{"formula": "monoclinic hafnium(IV) oxide", "sg": "P2₁/c", "case": "F–Lu complex (F(O)–Lu(Hf)), charge -1, spin 1/2, on the O site with 3 Hf at a mean 2.08 Å, about C1 symmetry, nucleus: Hf with 7 O at 2.04 to 2.26 Å, 5.65 Å from the atom with the most spin", "xc": "r2SCAN on HSE06 geometries", "site spin magnetisation (Voronoi-cell integration) [electrons]": 0.013}
{"formula": "c-elemental silicon", "case": "Bi–Pt complex (Bi(Si)–Pt(Si)), charge 0, spin 1/2, about Cs symmetry, nucleus: Si with 4 Si at 2.35 to 2.36 Å, 3.47 Å from the atom with the most spin", "xc": "DD-PBE0 on HSE06 geometries", "remark": "the ground state is unsure", "site spin magnetisation (Voronoi-cell integration) [electrons]": 0.035}
{"formula": "monoclinic zirconium(IV) oxide", "case": "Sr–Ta complex (Sr(Zr)–Ta(Zr)), charge -2, spin 1/2, about C1 symmetry, nucleus: Zr with 7 O at 2.06 to 2.27 Å, 3.42 Å from the atom with the most spin", "xc": "hybrid DFT (HSE06)", "site spin magnetisation (Voronoi-cell integration) [electrons]": 0.012, "Ns↑ − Ns↓ in the atom's PAW sphere [electrons]": 0.003, "atomic d spin population ρd (PAW sphere) [electrons]": 0.009}
{"formula": "cubic diamond (carbon)", "case": "O–vacancy complex (O(C)–V(C)), charge +1, spin 1/2, about Cs symmetry, nucleus: C with 4 C at 1.54 to 1.56 Å, 4.4 Å from the atom with the most spin", "xc": "r2SCAN on HSE06 geometries", "remark": "may be spin-contaminated", "site spin magnetisation (Voronoi-cell integration) [electrons]": -0.029}
{"formula": "HfZrO4", "sg": "Pc", "case": "W on Hf's site next to interstitial H, polar orthorhombic phase, Hf and Zr in alternate (001) planes, charge 0, spin 1/2, about C1 symmetry, nucleus: W with 1 H at 1.65 Å and 7 O at 2.05 to 2.22 Å, part of the defect and with the most spin", "xc": "PBEsol on HSE06 geometries", "site spin magnetisation (Voronoi-cell integration) [electrons]": 0.709}
{"formula": "4H-carborundum", "sg": "P6₃mc", "case": "P–F complex (P(Si)–Fᵢ), 4H polytype, charge +1, spin 1/2, on the quasi-cubic site of Si, about C1 symmetry, nucleus: Si with 4 C at 1.87 to 1.89 Å, 4.39 Å from the atom with the most spin", "xc": "hybrid DFT (HSE06)", "remark": "this charge is never the stable one", "site spin magnetisation (Voronoi-cell integration) [electrons]": 0.014, "Ns↑ − Ns↓ in the atom's PAW sphere [electrons]": 0.002, "atomic p spin population ρp (PAW sphere) [electrons]": 0.007, "atomic d spin population ρd (PAW sphere) [electrons]": 0.002}